First-principles data

* melt-quenched amorphous InGaZnO₄ (quench rate 270 K/ps), Ga atom (bonded to 4 O at 1.78 to 1.90 Å), quenched, defect-free, sample ID 8: HSE06 on r2SCAN geometries (remark: such values missed their lab check; a learned potential made the glass) quadrupole coupling C_Q of ⁷¹Ga 25.6 MHz